DFT results

Within r²SCAN, a neutral missing copper atom in Cs<sub>4</sub>AuCuAs<sub>2</sub> (space group C2/m) (32-atom cell) is found to have a net spin moment of the cell of 0.971 μB and a largest spin moment on one atom of 0.156 μB.
BaRhPdBi2 (space group P21/m) was studied in PBEsol (remark: without LO-TO splitting), where its highest zone-center phonon frequency equals 171 cm-1.
HfPt<sub>3</sub>Pd<sub>4</sub> (010) (space group Immm) (6.0 Å film) was studied in PBEsol, where its surface energy equals 2.23 J/m2.
LiLa2TaO6 (space group R-3) was studied in HISS+SOC (remark: doubtful), where its mean electron effective mass equals 1.60 m_e.